Calculated properties

Calculations on orthorhombic Cd₄S₃Se (Pmm2) with DFT-r2SCAN yield a lowest zone-center optical phonon frequency (negative if imaginary) of 41.05 1/cm. Calculations on cubic NiSiTi (F4̄3m) (-3.6% biaxial (110) strain at constant perpendicular cell length) with PET-MAD-S 1.6 (machine-learned potential) yield a lowest zone-center optical phonon frequency (negative if imaginary) of 343.2 1/cm. With GFN1-xTB (tight binding), we obtain for trigonal Ge₃Si (P3m1) (+2.4% (0001) biaxial strain) a lowest zone-center optical phonon frequency (negative if imaginary) of 45.77 1/cm. Calculations on cubic Li₃Y (Fm3̄m) with rev-vdW-DF2 yield a lowest zone-center optical phonon frequency (negative if imaginary) of 224.8 1/cm. Calculations on tetragonal Ba₂O₆SnZr (P4/mmm) with rigid-ion Morse (force field) yield a lowest zone-center optical phonon frequency (negative if imaginary) of 96.56 1/cm. Calculations on α-calcium fluoride (uniaxially strained by -0.5% along [001]) with MACE-MPA-0 (machine-learned potential) yield a lowest zone-center optical phonon frequency (negative if imaginary) of 210.8 1/cm. With CHGNet 0.3.0 (machine-learned potential), we obtain for alpha-zirconium (P6₃/mmc) (shear strain of +2.25% between the [0001] and [11̄00] directions) a lowest zone-center optical phonon frequency (negative if imaginary) of 43.30 1/cm. With revPBE+D3(BJ), we obtain for rhombohedral Cd₂SeTe (R3m) (+1% (0001) biaxial strain) a lowest zone-center optical phonon frequency (negative if imaginary) of 25.81 1/cm. Calculations on an atomically thin sheet of CdCl₄Mg with PBE+D3 yield a lowest zone-center optical phonon frequency (negative if imaginary) of 71.89 1/cm. Calculations on FeCoPtNi (Pmmm) with EAM (force field) yield a lowest zone-center optical phonon frequency (negative if imaginary) of 146.7 1/cm. Calculations on trigonal GeSe₆Sn₂ (P3̄1m) with rev-vdW-DF2 yield a lowest zone-center optical phonon frequency (negative if imaginary) of 48.21 1/cm. Calculations on trigonal Si₅Sn (P3m1) with GFN1-xTB (tight binding) yield a lowest zone-center optical phonon frequency (negative if imaginary) of 51.29 1/cm. With DFT-PBEsol, we obtain for trigonal HfIn₂MgO₆ (P3̄m1) (uniaxially strained by +0.75% along [112̄0]) a lowest zone-center optical phonon frequency (negative if imaginary) of 64.66 1/cm, an average ε_∞ of 4.901 and a polarization-averaged long-wavelength refractive index of 2.214. Calculations on orthorhombic AsGaInSb (Pmm2) (+1.5% (001) biaxial strain) with PET-MAD-S 1.6 (machine-learned potential) yield a lowest zone-center optical phonon frequency (negative if imaginary) of 58.66 1/cm. With MACE-MPA-0 (machine-learned potential), we obtain for SnGeTe2 (R-3m) a lowest zone-center optical phonon frequency (negative if imaginary) of -33.42 1/cm. With GFN1-xTB (tight binding), we obtain for hexagonal MoS₂Se₂W (P6̄m2) (P = 8 GPa) a lowest zone-center optical phonon frequency (negative if imaginary) of 50.12 1/cm. With DFT-PBEsol, we obtain for rhombohedral AsCdPTi (R3m) (+2% (0001) biaxial strain) a lowest zone-center optical phonon frequency (negative if imaginary) of 50.82 1/cm. Calculations on tetragonal Al₂NiRu (P4/mmm) (+3% (001) biaxial strain) with DFT-PBE yield a lowest zone-center optical phonon frequency (negative if imaginary) of 150.9 1/cm. With DFT (LDA), we obtain for rhombohedral AlAs₂B (R3m) (in the GaBAs₂ lattice) a lowest zone-center optical phonon frequency (negative if imaginary) of 87.72 1/cm. With DFT-PBE, we obtain for trigonal Cd₂MgS₂Se (P3m1) a lowest zone-center optical phonon frequency (negative if imaginary) of 40.46 1/cm. With DFT-r2SCAN, we obtain for rhombohedral KO₂Y (R3̄m) a lowest zone-center optical phonon frequency (negative if imaginary) of 109.3 1/cm. With PET-MAD-S 1.6 (machine-learned potential), we obtain for trigonal CN₂Ta₆ (P312) a lowest zone-center optical phonon frequency (negative if imaginary) of 101.1 1/cm. Calculations on LiHgSi12 (P6/mmm) with GFN1-xTB (tight binding) yield a lowest zone-center optical phonon frequency (negative if imaginary) of -162.3 1/cm. Calculations on trigonal Cu₂F₆Sn (P3̄1m) with SevenNet-0 (machine-learned potential) yield a lowest zone-center optical phonon frequency (negative if imaginary) of 64.06 1/cm. With EAM (force field), we obtain for tetragonal Ni₉PdPt₂ (P4/mmm) a lowest zone-center optical phonon frequency (negative if imaginary) of 76.99 1/cm. Calculations on trigonal HfS₄Sn (P3̄m1) (P = 2 GPa) with PBE+D3(BJ) yield a lowest zone-center optical phonon frequency (negative if imaginary) of 34.24 1/cm, an average ε_∞ of 8.967 and a polarization-averaged long-wavelength refractive index of 2.995. With PET-OMat-S (machine-learned potential), we obtain for monoclinic AsNb₂P₂Ta (Cm) a lowest zone-center optical phonon frequency (negative if imaginary) of 106.5 1/cm. With PET-OMat-S (machine-learned potential), we obtain for TaZr2MoB8 (Pmmm) a lowest zone-center optical phonon frequency (negative if imaginary) of 123.6 1/cm. Calculations on trigonal GeSi₂Sn (P3m1) with DFT-PBE yield a lowest zone-center optical phonon frequency (negative if imaginary) of 57.42 1/cm. With DFT-PBEsol, we obtain for trigonal Cd₄S₂SeTe (P3m1) a lowest zone-center optical phonon frequency (negative if imaginary) of 21.33 1/cm. With DFT-PBEsol, we obtain for rhombohedral AlGaP₂ (R3m) (shear strain of +2.4% between the [0001] and [11̄00] directions) a lowest zone-center optical phonon frequency (negative if imaginary) of 77.58 1/cm. With DFT-PBEsol, we obtain for SnSrTi2O6 (P4/mmm) a lowest zone-center optical phonon frequency (negative if imaginary) of -159.5 1/cm.